crystal, case, method, remark, BE(Ru 3d5/2) relative to the Fermi edge with single-line experimental calibration [eV], E_B(Ru 3d5/2) − E_B(substrate Ru 3d5/2) [eV]
bare (0001)-oriented ruthenium surface, "surface Ru atom (bonded to 9 Ru, and to O of the adsorbate; 0.1 Å above the adsorbate-free surface's top heavy atom; one of 4 alike) beside reacted O2 (split into 2 × O (on Ru)), coverage 0.99 per nm²", RPBE ΔSCF on r2SCAN+rVV10 geometries, other products may be lower, 279.96, -0.04